compound; symmetry; theory; formation energy per atom [eV atom⁻¹]
Nb4SiC3 MAX phase; -; r2SCAN; -0.6
Si3Te5Se; P21/c; r2SCAN; -0.2
Pr23Ru7Tl4; P63mc; r2SCAN; -0.3
LiAlTiSe4; P2/m; r2SCAN; -1.2
Nb6AlSn; Pm-3; r2SCAN; -0.2
BeGaNS; R3m; HSEsol; -0.9
Ag2GaVO2(AsO4)2; Pna21; r²SCAN+rVV10; -1.5
Ba2CuWO6; C2/m; r²SCAN+U; -2.5
ScZr2N3; P63mc; r2SCAN; -2.0
Sn2SbTe; R-3m; rev-vdW-DF2; -0.1
nickel germanate; Pnma; r²SCAN+U; -1.5
HfTaO3N; P21; HSE06; -2.8
Na9Cr5O10; P-3m1; r2SCAN; -1.8
Al2BiSb2; P3m1; r2SCAN; -0.2
magnesium cobaltite; P4122; r2SCAN; -1.8
tantalum(V) oxybromide; P21/m; r²SCAN+rVV10; -1.6
YInBi2; P21/m; r²SCAN+rVV10; -0.6
LiGa3; P42/mnm; PBEsol; 0.0
Y5Ga2Pb13; Pm; r2SCAN; -0.4
Hg2PoSe; Cmmm; r²SCAN+rVV10; -0.1
Os3O8; Cmmm; r2SCAN; -1.0
Ag2CdSiTe4; I-42m; HSE06+D3; -0.2
Cu14Zn9Si3; R3m; r2SCAN; -0.1
V4PtAu5N2; P-6m2; r2SCAN; -0.6